crystal	space group	system	theory	remark	result
NiAl	Pm-3m	random substitution of nickel by fluorine, mean over directions with stationary atoms, defect-to-lattice-site ratio 11.8:100, or 24% of the nickel positions	PBEsol + Kubo-Greenwood	the lattice partly rebuilt itself on relaxing	residual electrical resistivity 112 μΩ·cm; residual resistivity per unit defect concentration 9.5 μΩ cm per % of sites
Al2Sc	Fd-3m	chemical (antisite) disorder, long-range order parameter S = 0.01, with 1 fully ordered and 0 fully disordered, static lattice, directionally averaged	PBEsol + Kubo-Greenwood	not checked against measurements; the lattice partly rebuilt itself on relaxing; a cell changed shape, which a film might not allow	residual electrical resistivity 135 μΩ·cm
Al3Sc	Pm-3m	random substitution of scandium by zirconium, mean over directions with stationary atoms, defect-to-lattice-site ratio 2.9:100, or 12% of the scandium positions	r²SCAN + Kubo-Greenwood on PBEsol geometries	over 15% unsure, as the sampled cells differ; the extrapolation to zero broadening is over 20% unsure	residual electrical resistivity 4.3 μΩ·cm; residual resistivity per unit defect concentration 1.5 μΩ cm per % of sites
Cu	Fm-3m	random substitution of copper by magnesium, c = 12.0/100 per lattice site, no phonons, direction-averaged	PBEsol + Kubo-Greenwood	-	residual electrical resistivity 6.2 μΩ·cm; residual resistivity per unit defect concentration 0.52 μΩ cm per % of sites
Ni2Al3	P-3m1	chemical (antisite) disorder, long-range order parameter S = 0.50, with 1 fully ordered and 0 fully disordered, static lattice, directionally averaged	PBEsol + Kubo-Greenwood	not checked against measurements; the lattice partly rebuilt itself on relaxing; not fully relaxed	residual electrical resistivity 81.7 μΩ·cm
Ni3Al	Pm-3m	random substitution of aluminum by nickel, defect concentration 12.0 per 100 sites overall, 48% on the Al sublattice, FM starting configuration, frozen lattice, orientationally averaged, 1/ρ = 1/ρ_↑ + 1/ρ_↓	LDA + Kubo-Greenwood on PBEsol geometries	spin mixing could raise it; spin-orbit coupling, which is left out, would probably raise it; any ferromagnetism of this host is weak, and may not be real	residual electrical resistivity 27.8 μΩ·cm; residual resistivity per unit defect concentration 2.3 μΩ cm per % of sites
structurally amorphous Ta72Si18N10	-	quenched from the melt, no thermal motion	LDA + Kubo-Greenwood on PBEsol geometries	the same calculation in r2SCAN missed its lab check on glasses; quenched so fast that a real film may be bonded otherwise; a learned potential made the glass	ρ0 172 μΩ·cm
Rh	Fm-3m	randomly placed W atoms on Rh sites, 2.9 per 100 lattice sites, atoms at rest, averaged over directions	LDA + Kubo-Greenwood on PBEsol geometries	-	residual electrical resistivity 6.8 μΩ·cm; residual resistivity per unit defect concentration 2.4 μΩ cm per % of sites